First-principles data

hybrid DFT (HSE06) gives a thin film exposing the (11-20) face of CaPtAl2 (ca. 9 Å thick, in the ordered crystal's own setting) a calculated bandgap of 0.00 eV.
hybrid DFT (HSE06) gives a neutral vacant Zr site (site 1 of 2) in Lu4Zr3O12 in #2 (38-atom simulation cell) a calculated HOMO-LUMO energy gap ΔE_HL of 2.071 eV.
vdW-DF2 predicts that Hf2InAl in P4/mmm has a density of states within about 0.4 eV of the Fermi energy of 0.719 states/eV per atom.
r2SCAN+D3(BJ) gives a sheet of Ti3VTe8 in R-3m (2 layers) a work function φ of 5.08 eV.
WC+SOC predicts that rock-salt InP in Fm-3m has a density of states within about 0.4 eV of the Fermi energy of 0.461 states/eV per atom.
HSE12 predicts that a (110)-oriented Ti2Fe surface in #139 (12.5 Å thick layer) (remark: doubtful: it includes the strain energy of another functional's geometry) has a γ_surf of 2.46 J m⁻².
hybrid DFT (HSE06) predicts that a thin film exposing the (11-20) face of SrCu3 (thickness of about 10 Å, with substitution of the outermost Cu by Au) has a calculated bandgap of 0.00 eV.
MS1 predicts that Mg2Zn3SSe4 in #8 has a calculated bandgap of 2.37 eV.
DFT (PBEsol) predicts that a neutral vacant Al site (next to 4 Sb) in Al5PSb4 in #82 (40-atom cell, μ_i = μ_i(pure element)) (remark: doubtful) has a defect formation energy of 2.53 eV.
vdW-DF-cx predicts that CrWN2 in #160 (remark: not the ground state) has a total magnetic moment per atom of 0.55 μ_B/atom.
hybrid DFT (HSE06) predicts that ScTe2 in #71 has a calculated bandgap of 0.00 eV.
DFT (r2SCAN) gives a neutral vacant Mg site in MgCrPd6 in #123 (32-atom cell, μ_i = μ_i(pure element)) a defect formation energy of 3.17 eV.
DFT (r2SCAN) gives a neutral vacant Nb site (site 1 of 3) in Ti4Nb3 in #11 (28-atom simulation cell) an average outward relaxation of the first-neighbor shell around the defect of -0.072 Å and a maximum host-atom displacement of 0.480 Å.
r2SCAN+D3(BJ) predicts that TiV3C2P2 in P3m1 has a density of states within about 0.4 eV of the Fermi energy of 0.369 states/eV per atom.
r2SCAN+D3(BJ) gives a Cl-on-S substitution (site 2 of 3) in TaSnS3Se in #156 (1 of 12 replaced) a density of states within about 0.4 eV of the Fermi energy of 0.410 states/eV per atom.
MACE-MPA-0 (machine-learned potential) gives Ag3Au5Ga6 in #38 (remark: doubtful: it relaxed to a cell whose proportions differ from the given one's by over 8%) a volume of 18.2 Å³ per atom.